Crystal, Space group, Functional, Result
FeRh3Be16Al4, #215, r2SCAN, "phonon-limited resistivity at 300 K along the most conductive direction (r2SCAN) 24.17 μΩ·cm; maximum-to-minimum directional resistivity ratio from the r²SCAN functional 1.00; phonon contribution to the resistivity at 77 K (Ziman formula, r2SCAN meta-GGA) 1.03 μΩ·cm; relative temperature coefficient of the electron-phonon resistivity, d(ln ρ)/dT, at 300 K 0.534 % per K; Drude momentum relaxation time at T = 300 K calculated with r²SCAN 27.7 fs; r2SCAN plasma frequency 2.70 eV"
GaHf4Ge3Te4, P-42m, r2SCAN, "phonon-limited resistivity at 300 K along the most conductive direction (r2SCAN) 13.09 μΩ·cm; maximum-to-minimum directional resistivity ratio from the r²SCAN functional 12.90; phonon contribution to the resistivity at 77 K (Ziman formula, r2SCAN meta-GGA) 2.83 μΩ·cm; temperature coefficient of resistivity (TCR) due to electron-phonon scattering at 300 K, calculated with r2SCAN 0.364 % per K; Drude momentum relaxation time at T = 300 K calculated with r²SCAN 19.7 fs; r2SCAN plasma frequency 3.62 eV"
Heusler AgAuZn2, -, r2SCAN, "phonon-limited resistivity at 300 K along the most conductive direction (r2SCAN) 6.59 μΩ·cm; maximum-to-minimum directional resistivity ratio from the r²SCAN functional 1.00; phonon contribution to the resistivity at 77 K (Ziman formula, r2SCAN meta-GGA) 1.45 μΩ·cm; temperature coefficient of resistivity (TCR) due to electron-phonon scattering at 300 K, calculated with r2SCAN 0.342 % per K; Drude momentum relaxation time at T = 300 K calculated with r²SCAN 8.6 fs; r2SCAN plasma frequency 9.30 eV"
AlB2, #191, r2SCAN, "phonon-limited resistivity at 300 K along the most conductive direction (r2SCAN) 3.53 μΩ·cm; maximum-to-minimum directional resistivity ratio from the r²SCAN functional 1.19; phonon contribution to the resistivity at 77 K (Ziman formula, r2SCAN meta-GGA) 0.11 μΩ·cm; temperature coefficient of resistivity (TCR) due to electron-phonon scattering at 300 K, calculated with r2SCAN 0.551 % per K; Drude momentum relaxation time at T = 300 K calculated with r²SCAN 14.6 fs; r2SCAN plasma frequency 9.19 eV"
DyCu2Si2, #139, r2SCAN, "phonon-limited resistivity at 300 K along the most conductive direction (r2SCAN) 9.25 μΩ·cm; maximum-to-minimum directional resistivity ratio from the r²SCAN functional 1.07; phonon contribution to the resistivity at 77 K (Ziman formula, r2SCAN meta-GGA) 1.33 μΩ·cm; temperature coefficient of resistivity (TCR) due to electron-phonon scattering at 300 K, calculated with r2SCAN 0.384 % per K; Drude momentum relaxation time at T = 300 K calculated with r²SCAN 18.8 fs; r2SCAN plasma frequency 5.19 eV"
Ca2Pd6Be, Fm-3m, r2SCAN, phonon-limited resistivity at 300 K along the most conductive direction (r2SCAN) 6.91 μΩ·cm
Sc3ZrN4, Pm-3m, r2SCAN, "phonon-limited resistivity at 300 K along the most conductive direction (r2SCAN) 11.74 μΩ·cm; maximum-to-minimum directional resistivity ratio from the r²SCAN functional 1.00; phonon contribution to the resistivity at 77 K (Ziman formula, r2SCAN meta-GGA) 0.45 μΩ·cm; relative temperature coefficient of the electron-phonon resistivity, d(ln ρ)/dT, at 300 K 0.523 % per K; Drude momentum relaxation time at T = 300 K calculated with r²SCAN 16.9 fs; r2SCAN plasma frequency 4.96 eV"
TaNb3C4, #65, r2SCAN, "phonon-limited resistivity at 300 K along the most conductive direction (r2SCAN) 23.26 μΩ·cm; maximum-to-minimum directional resistivity ratio from the r²SCAN functional 1.10; phonon contribution to the resistivity at 77 K (Ziman formula, r2SCAN meta-GGA) 3.20 μΩ·cm; temperature coefficient of resistivity (TCR) due to electron-phonon scattering at 300 K, calculated with r2SCAN 0.401 % per K; Drude momentum relaxation time at T = 300 K calculated with r²SCAN 4.0 fs; r2SCAN plasma frequency 7.08 eV"
Ti2ReOs, Fm-3m, r2SCAN, "phonon-limited resistivity at 300 K along the most conductive direction (r2SCAN) 8.32 μΩ·cm; maximum-to-minimum directional resistivity ratio from the r²SCAN functional 1.00; phonon contribution to the resistivity at 77 K (Ziman formula, r2SCAN meta-GGA) 1.00 μΩ·cm; temperature coefficient of resistivity (TCR) due to electron-phonon scattering at 300 K, calculated with r2SCAN 0.382 % per K; Drude momentum relaxation time at T = 300 K calculated with r²SCAN 13.7 fs; r2SCAN plasma frequency 6.55 eV"
Ni3PdZn4, #123, r2SCAN, "phonon-limited resistivity at 300 K along the most conductive direction (r2SCAN) 4.01 μΩ·cm; maximum-to-minimum directional resistivity ratio from the r²SCAN functional 1.41; phonon contribution to the resistivity at 77 K (Ziman formula, r2SCAN meta-GGA) 0.83 μΩ·cm; temperature coefficient of resistivity (TCR) due to electron-phonon scattering at 300 K, calculated with r2SCAN 0.358 % per K; Drude transport lifetime τtr at T = 300 K 25.3 fs; r2SCAN plasma frequency 6.23 eV"
Pt4HgZn3, P4/mmm, r2SCAN, "phonon-limited resistivity at 300 K along the most conductive direction (r2SCAN) 3.23 μΩ·cm; maximum-to-minimum directional resistivity ratio from the r²SCAN functional 1.50; electron-phonon resistivity at 77 K in the Ziman approximation 0.84 μΩ·cm; temperature coefficient of resistivity (TCR) due to electron-phonon scattering at 300 K, calculated with r2SCAN 0.346 % per K; Drude momentum relaxation time at T = 300 K calculated with r²SCAN 23.3 fs; r2SCAN plasma frequency 7.12 eV"
HfZrN2, P4/mmm, r2SCAN, "phonon-limited resistivity at 300 K along the most conductive direction (r2SCAN) 14.71 μΩ·cm; maximum-to-minimum directional resistivity ratio from the r²SCAN functional 1.00; phonon contribution to the resistivity at 77 K (Ziman formula, r2SCAN meta-GGA) 1.73 μΩ·cm; temperature coefficient of resistivity (TCR) due to electron-phonon scattering at 300 K, calculated with r2SCAN 0.411 % per K; Drude momentum relaxation time at T = 300 K calculated with r²SCAN 4.1 fs; r2SCAN plasma frequency 9.06 eV"